Q: What does MACE-MPA-0 (machine-learned potential) give for the (001) surface of In (I4/mmm) (6.5 Å film) (remark: doubtful)?
A: The γ_surf is 0.36 J/m^2.
As measured, In (I4/mmm) has a mean surface energy of 0.63 J/m² (generally measured just below the melting point).